WPdAu (P4/nmm), 197Au Mössbauer spectrum / r²SCAN / QS(Au): 0.85 mm/s / zz component of the Au electric-field-gradient tensor in its principal axis system: 8.00 ×10²¹ V/m² / (Vxx − Vyy)/Vzz at the Au site: 0.00
LaIr2Zn2 (P4/mmm), 193Ir Mössbauer spectrum / r²SCAN / QS(Ir): -4.46 mm/s / zz component of the Ir electric-field-gradient tensor in its principal axis system: -28.9 ×10²¹ V/m² / (Vxx − Vyy)/Vzz at the Ir site: 0.00
AuGeSb (C2), 197Au Mössbauer spectrum / r2SCAN+rVV10 / QS(Au): 4.18 mm/s / zz component of the Au electric-field-gradient tensor in its principal axis system: 39.4 ×10²¹ V/m² / (Vxx − Vyy)/Vzz at the Au site: 0.08
Hf6IrN (P-1), 193Ir Mössbauer spectrum / r²SCAN / QS(Ir): 3.51 mm/s / zz component of the Ir electric-field-gradient tensor in its principal axis system: 22.4 ×10²¹ V/m² / (Vxx − Vyy)/Vzz at the Ir site: 0.31
Ta4AuGaC2 (P-6m2), 197Au Mössbauer spectrum / r²SCAN / QS(Au): -4.13 mm/s / zz component of the Au electric-field-gradient tensor in its principal axis system: -39.0 ×10²¹ V/m² / (Vxx − Vyy)/Vzz at the Au site: 0.00
Mg3Au2Zn3 (Cmcm), 197Au Mössbauer spectrum / r²SCAN / QS(Au): 1.85 mm/s / zz component of the Au electric-field-gradient tensor in its principal axis system: 15.1 ×10²¹ V/m² / (Vxx − Vyy)/Vzz at the Au site: 0.99
TiNbRhAu (P4mm), 197Au Mössbauer spectrum / r²SCAN / QS(Au): -1.52 mm/s / zz component of the Au electric-field-gradient tensor in its principal axis system: -14.3 ×10²¹ V/m² / (Vxx − Vyy)/Vzz at the Au site: 0.00
Rb4Au6S5 (P-62c), 197Au Mössbauer spectrum / r2SCAN+rVV10 / QS(Au): -5.46 mm/s / zz component of the Au electric-field-gradient tensor in its principal axis system: -51.1 ×10²¹ V/m² / (Vxx − Vyy)/Vzz at the Au site: 0.21
Ir2InAl (P4/mmm), 193Ir Mössbauer spectrum / r²SCAN / QS(Ir): 1.64 mm/s / zz component of the Ir electric-field-gradient tensor in its principal axis system: 10.6 ×10²¹ V/m² / (Vxx − Vyy)/Vzz at the Ir site: 0.00
Y3Mg3IrCu2 (P-62m), 193Ir Mössbauer spectrum / r²SCAN / QS(Ir): 0.71 mm/s / zz component of the Ir electric-field-gradient tensor in its principal axis system: 4.59 ×10²¹ V/m² / (Vxx − Vyy)/Vzz at the Ir site: 0.00
Ba3SmIr2O9 (P63/mmc), 193Ir Mössbauer spectrum / r²SCAN / QS(Ir): 4.87 mm/s / zz component of the Ir electric-field-gradient tensor in its principal axis system: 31.6 ×10²¹ V/m² / (Vxx − Vyy)/Vzz at the Ir site: 0.00
IrAu3Zn6 (P21/m), 193Ir Mössbauer spectrum / r²SCAN / QS(Ir): -0.98 mm/s / zz component of the Ir electric-field-gradient tensor in its principal axis system: -5.73 ×10²¹ V/m² / (Vxx − Vyy)/Vzz at the Ir site: 0.83
Sr2Au2Zn3 (C2/m), 197Au Mössbauer spectrum / r²SCAN / QS(Au): 2.29 mm/s / zz component of the Au electric-field-gradient tensor in its principal axis system: 21.3 ×10²¹ V/m² / (Vxx − Vyy)/Vzz at the Au site: 0.29
BaIr2Sn2 (I4/mmm), 193Ir Mössbauer spectrum / r²SCAN / QS(Ir): -0.14 mm/s
Sr8MgAu2 (C2/m), 197Au Mössbauer spectrum / r²SCAN / QS(Au): -0.74 mm/s / zz component of the Au electric-field-gradient tensor in its principal axis system: -6.74 ×10²¹ V/m² / (Vxx − Vyy)/Vzz at the Au site: 0.46
Fe3Ir2Pd (P4/mmm), 193Ir Mössbauer spectrum / r²SCAN / QS(Ir): 1.38 mm/s / zz component of the Ir electric-field-gradient tensor in its principal axis system: 8.94 ×10²¹ V/m² / (Vxx − Vyy)/Vzz at the Ir site: 0.00